Calculated properties

## YAG (Al$_{5}$Y$_{3}$O$_{12}$) (Ia$\bar{3}$d, #230), N interstitial
G₀W₀@r2SCAN + r2SCAN relaxation energies results
remark: a lower state may be missing; the host's gap may be too narrow; not converged with the cell's size; not checked against measurements
(0/-) acceptor level above the valence band: 3.92 eV